{"formula": "SrSnSe2", "sg": "#8", "xc": "LDA", "remark": "doubtful: the gap is so narrow that the bands may be inverted", "harmonic mean of the directional hole effective masses [m₀]": 0.103}
{"formula": "Ga3B4P7", "sg": "#119", "xc": "r2SCAN", "harmonic mean of the directional hole effective masses [m₀]": 0.252}
{"formula": "In2MnMgF6", "sg": "#225", "xc": "PBEsol", "remark": "doubtful", "harmonic mean of the directional hole effective masses [m₀]": 6.812}
{"formula": "SrZn4S5", "sg": "C2/m", "xc": "r2SCAN", "remark": "doubtful", "harmonic mean of the directional hole effective masses [m₀]": 0.655}
{"formula": "InHHfF6", "sg": "#1", "xc": "HSE06", "remark": "doubtful", "harmonic mean of the directional hole effective masses [m₀]": 6.519}
{"formula": "LiCu2VSe4", "sg": "#111", "xc": "mBEEF", "remark": "doubtful", "harmonic mean of the directional hole effective masses [m₀]": 0.725}
{"formula": "InB4P4Sb", "sg": "I-4", "xc": "r2SCAN", "harmonic mean of the directional hole effective masses [m₀]": 0.403}
{"formula": "CsKPdO2", "sg": "#12", "xc": "TPSS", "remark": "doubtful", "harmonic mean of the directional hole effective masses [m₀]": 1.723}
{"formula": "RbZnAuS2", "sg": "Cmme", "xc": "r2SCAN+SOC", "remark": "doubtful", "harmonic mean of the directional hole effective masses [m₀]": 0.408}
{"formula": "CaNbOsGa", "sg": "#216", "xc": "PBEsol", "remark": "doubtful", "harmonic mean of the directional hole effective masses [m₀]": 0.861}
{"formula": "Sr2H4Se3S", "sg": "#8", "xc": "TASK", "harmonic mean of the directional hole effective masses [m₀]": 0.970}
{"formula": "MgZn4S4Se", "sg": "#44", "xc": "optPBE-vdW", "harmonic mean of the directional hole effective masses [m₀]": 0.455}
{"formula": "PtTeI2", "sg": "P21/m", "xc": "rev-vdW-DF2", "harmonic mean of the directional hole effective masses [m₀]": 0.499}
{"formula": "Pb2AlTaO6", "sg": "#225", "xc": "GAM", "harmonic mean of the directional hole effective masses [m₀]": 0.503, "shear modulus (VRH average) [GPa]": 78.67, "E_VRH [GPa]": 203.1, "elastic tensor component C11 [GPa]": 226.3, "elastic tensor component C12 [GPa]": 129.4}
{"formula": "Ba2Lu2Ag2SeS5", "sg": "Cm", "xc": "PBEsol", "harmonic mean of the directional hole effective masses [m₀]": 0.455, "shear modulus (VRH average) [GPa]": 30.34, "E_VRH [GPa]": 78.49, "Poisson's ratio (Hill)": 0.294, "aggregate compressional wave velocity VP [km/s]": 4.045}
{"formula": "CsK2Br3", "sg": "Immm", "xc": "LDA", "harmonic mean of the directional hole effective masses [m₀]": 1.340}
{"formula": "Cs2TeN2", "sg": "#166", "xc": "MS-PBEl", "harmonic mean of the directional hole effective masses [m₀]": 2.119}
{"formula": "CdHg3H4Br4", "sg": "P1", "xc": "LDA", "remark": "doubtful", "harmonic mean of the directional hole effective masses [m₀]": 4.415}
{"formula": "Na3TaSeS3", "sg": "#8", "xc": "HSE06", "remark": "doubtful", "harmonic mean of the directional hole effective masses [m₀]": 2.039}
{"formula": "CsKNb2O6", "sg": "#160", "xc": "AM05", "remark": "doubtful", "harmonic mean of the directional hole effective masses [m₀]": 1.943}
{"formula": "Ba2Ag5BiS6", "sg": "#12", "xc": "PBEsol", "harmonic mean of the directional hole effective masses [m₀]": 1.086, "shear modulus (VRH average) [GPa]": 22.16, "E_VRH [GPa]": 59.24, "Poisson's ratio (Hill)": 0.337, "aggregate compressional wave velocity VP [km/s]": 3.752, "transverse acoustic velocity vT in polycrystalline form [km/s]": 1.861}
{"formula": "TiW2O8", "sg": "#164", "xc": "r2SCAN+rVV10", "harmonic mean of the directional hole effective masses [m₀]": 3.295}
{"formula": "Cu2TeI2Br4", "sg": "#2", "xc": "rVV10", "remark": "doubtful", "harmonic mean of the directional hole effective masses [m₀]": 0.707}
{"formula": "Cd3MgS3Te", "sg": "P3m1", "xc": "SCAN+rVV10", "harmonic mean of the directional hole effective masses [m₀]": 0.300}
{"formula": "K4CuP2S8", "sg": "P-1", "xc": "EV93", "remark": "doubtful", "harmonic mean of the directional hole effective masses [m₀]": 4.197}
{"formula": "CsK2Cu3As2", "sg": "#166", "xc": "PBEsol+D3", "harmonic mean of the directional hole effective masses [m₀]": 0.517, "E_mix (ref. K3Cu3As2 and Cs3Cu3As2, both R-3m) [meV per atom]": -18.29}
{"formula": "TiSi2C3", "sg": "P3m1", "xc": "PBEsol", "harmonic mean of the directional hole effective masses [m₀]": 0.808, "shear modulus (VRH average) [GPa]": 72.13, "E_VRH [GPa]": 193.2, "elastic tensor component C11 [GPa]": 387.3, "elastic tensor component C12 [GPa]": 113.5}
{"formula": "ScInS2", "sg": "#194", "xc": "TM", "harmonic mean of the directional hole effective masses [m₀]": 0.281, "ΔE (vs. R3m phase) [meV per atom]": -13.97}
{"formula": "Be2Cd3Te5", "sg": "#119", "xc": "TASK", "harmonic mean of the directional hole effective masses [m₀]": 0.302}
{"formula": "Lu3ScC2Cl4", "sg": "Pm", "xc": "HSE06+D3(BJ)", "harmonic mean of the directional hole effective masses [m₀]": 0.894, "shear modulus (VRH average) [GPa]": 32.78, "E_VRH [GPa]": 81.18, "highest zone-center phonon frequency of the computed cell [1/cm]": 595.7, "E_mix (ref. Lu2CCl2 and Sc2CCl2, both R-3m) [meV per atom]": 8.085, "Poisson's ratio (Hill)": 0.238}
{"formula": "Al2PAs", "sg": "Pmn21", "xc": "r2SCAN+D4+SOC", "remark": "doubtful", "harmonic mean of the directional hole effective masses [m₀]": 0.328}
{"formula": "InBiSb2O6", "sg": "Pc", "xc": "PBEsol", "remark": "doubtful", "harmonic mean of the directional hole effective masses [m₀]": 1.276}